Calculated properties

At the r2SCAN on HSE06 geometries level, a carbon interstitial in beta-silicon nitride (charge -1, spin 1/2, about Cs symmetry, nucleus: N with 1 C at 1.47 Å and 1 Si at 1.90 Å, part of the defect and with the most spin) (remark: in a test radical the isotropic part was over 25% off the all-electron value) shows an isotropic ¹⁴N hfcc of 50.9 MHz and a ¹⁴N dipolar HFCC A$_{dip}$ (A∥ = A$_{iso}$ + 2A_dip) of 39.8 MHz. According to r2SCAN on HSE06 geometries, a vacancy of Ga next to interstitial F in wurtzite GaN in P63mc (charge -1, spin 1/2, about C1 symmetry, nucleus: N with 3 Ga at 1.91 to 1.93 Å, with the most spin) (remark: in a test radical the isotropic part was over 25% off the all-electron value) has an isotropic ¹⁴N hfcc of 59.9 MHz and a ¹⁴N dipolar HFCC A$_{dip}$ (A∥ = A$_{iso}$ + 2A_dip) of 37.1 MHz. According to r2SCAN on HSE06 geometries, the carbon–vacancy complex (C$_{\mathrm{N}}$–v$_{\mathrm{Al}}$) in wurtzite aluminum nitride (charge -1, spin 1/2, about Cs symmetry, nucleus: N with 3 Al at 1.80 to 1.83 Å, 3.44 Å from the atom with the most spin, mean of 2 alike) (remark: this charge is never the stable one; in a test radical the isotropic part was over 25% off the all-electron value) has an isotropic ¹⁴N hfcc of 6.10 MHz and a ¹⁴N dipolar HFCC A$_{dip}$ (A∥ = A$_{iso}$ + 2A_dip) of 3.64 MHz.